Calculated properties

At the r2SCAN level, calcium protactinium plutonium nitride (Ca3PaPu2N6) in C2/m, #12 shows a nearest neighbours (Pa–N) of 2.32 Å, a nearest neighbours (Pu–N) of 2.41 Å and a nearest neighbours (Ca–N) of 2.55 Å.
At the r2SCAN+U level, barium cobalt tin oxide (BaCo2Sn4O11) in C2/c, #15 shows a nearest neighbours (Co–O) of 1.97 Å, a nearest neighbours (Sn–O) of 2.03 Å and a nearest neighbours (Ba–O) of 2.91 Å.
According to r2SCAN+rVV10, SnTl2CdPo4 in I-42m, #121 has a nearest neighbours (Sn–Po) of 2.89 Å, a nearest neighbours (Cd–Po) of 2.96 Å and a nearest neighbours (Tl–Po) of 3.63 Å.
At the r2SCAN+rVV10 level, Ba4P2O in I4/mmm shows a nearest neighbours (Ba–O) of 2.55 Å and a nearest neighbours (Ba–P) of 3.17 Å.